{"formula": "LuCo2BGe", "sg": "I4mm", "case": "on the lattice of LaCo2BGe", "xc": "DFT-LDA", "electronic density of states near the Fermi level (within about 0.2 eV) [states/eV per atom]": 0.549}
{"formula": "ZrTiWSi6", "sg": "P2", "xc": "r²SCAN", "electronic density of states near the Fermi level (within about 0.2 eV) [states/eV per atom]": 0.241}